Calculated properties

bare amorphous InGaZnO4, reaction TiCl4 → TiCl3* + Cl* (dissociative adsorption), 1.16 nm² cell; r²SCAN+rVV10 (remark: one patch of a glass that a learned potential made; so low a frequency is only rough); lower limit of the transition-state imaginary vibrational frequency: 92 cm-1
β-Si3N4(0001) with F and NH coverages of 6.0 and 6.0 nm⁻², etch step (*N)2SiF2 + HF(g) + NH3(g) → (*N)SiF3 + *NH + NH3(g) (HF breaking the Si-N back bond, with NH3 as the proton's relay; once the site has reacted with 1 HF; the site also has a dative bond to *NH2), cell area 1.50 nm²; r²SCAN+rVV10 (remark: so low a frequency is only rough); lower limit of the transition-state imaginary vibrational frequency: 64 cm-1
amorphous SiO2 with a surface OH density of 4.1 nm⁻², etch step (*O)3SiF + CF2(g) → (*O)2SiF-CF2-*O (CF2 inserting into the Si-O back bond), Si centre, initial bonds to F/O/O/O of 1.58/1.60/1.61/1.63 Å, 1.60 Å bond ruptured, surface supercell of 1.45 nm²; r²SCAN+rVV10 (remark: one patch of a glass that a learned potential made; one site of one small amorphous model; the reference surface relaxed to a lower form; the surface is metastable, as it has a lower form; so low a frequency is only rough); lower limit of the transition-state imaginary vibrational frequency: 55 cm-1